First-principles data

gaseous BCl(NMe2)2 (name: chlorobis(dimethylamino)borane) was studied in binary-encounter-Bethe (BEB) theory on G0W0 levels//ωB97X-D3(BJ) (remark: not checked against measurements), where its electron-impact ionization rate coefficient (Maxwellian electrons, kT = 2 eV) equals 5.9e-16 m³/s, its electron-impact ionization rate coefficient (Maxwellian electrons, kT = 3 eV) equals 4.5e-15 m³/s, its electron-impact ionization rate coefficient (Maxwellian electrons, kT = 5 eV) equals 2.9e-14 m³/s and its electron-impact ionization rate coefficient (Maxwellian electrons, kT = 10 eV) equals 1.5e-13 m³/s.